## ZnCd2S3 (I-4m2, No. 119), -1.5% biaxial strain in the (001) plane
Stillinger-Weber (force field) results
E_strain: 4.150 meV atom⁻¹
direction-averaged in-plane stress σip (positive for tension): -1.962 GPa

## Ag4SbAs (P4mm, No. 99), +3% uniaxial strain along [100], other dimensions held
PET-OMat-S (machine-learned potential) results
E_strain: 4.980 meV atom⁻¹
uniaxial stress (tension positive): 2.567 GPa

## SnGe2Si3N8 (Pm, No. 6), -3% uniaxial strain along [100]
PBEsol results
E_strain: 6.267 meV atom⁻¹
uniaxial stress (tension positive): -5.303 GPa

## GeSi2N4 (R3m, No. 160), +1.2% biaxial strain in the (11-20) plane
SevenNet-0 (machine-learned potential) results
E_strain: 5.229 meV atom⁻¹
direction-averaged in-plane stress σip (positive for tension): 7.497 GPa

## HfTiSrBaO6 (I-4, No. 82), +1% biaxial strain in the (110) plane
PBEsol results
E_strain: 2.738 meV atom⁻¹
direction-averaged in-plane stress σip (positive for tension): 3.554 GPa

## Ni9Al3C (P4/mmm), -2.4% biaxial strain in the (001) plane
PBE results
E_strain: 10.28 meV atom⁻¹
direction-averaged in-plane stress σip (positive for tension): -6.302 GPa

## cubic Ag2O (Pn-3m), +0.75% uniaxial strain along [110]
PBEsol results
E_strain: -0.029 meV atom⁻¹
uniaxial stress (tension positive): -0.049 GPa

## Zn2Hg2S3Se (P3m1, No. 156), +2.4% biaxial strain in the (11-20) plane
Stillinger-Weber (force field) results
E_strain: 9.140 meV atom⁻¹
direction-averaged in-plane stress σip (positive for tension): 2.524 GPa

## Sb4Se3Te3 (C2/m, No. 12), +3% shear strain between [010] and [100]
rev-vdW-DF2 results
E_strain: 1.821 meV atom⁻¹
stress in shear: 0.642 GPa

## Cd5PbS2Se4 (Cm, No. 8), +1.5% uniaxial strain along [010]
MACE-MPA-0 (machine-learned potential) results
E_strain: 0.647 meV atom⁻¹
uniaxial stress (tension positive): 0.451 GPa

## AlFeBi2O6 (R3, No. 146), -1.5% uniaxial strain along [0001], other dimensions held
MACE-MPA-0 (machine-learned potential) results
remark: not the ground state
E_strain: 1.454 meV atom⁻¹
uniaxial stress (tension positive): -2.510 GPa

## Rb4HCl3 (P4/mmm), -1% biaxial strain in the (100) plane
PBEsol results
E_strain: 0.798 meV atom⁻¹
direction-averaged in-plane stress σip (positive for tension): -0.296 GPa